* Sr2ZrO2Te2 [I4/mmm]: HSE06 onset of strong absorption (10 per μm) 2.600 eV, reflectance at 589 nm 24.16 %, refractive index at 589 nm 2.901, extinction coefficient at 589 nm 0.286, refractive index at 193 nm 2.678, extinction coefficient at 193 nm 1.363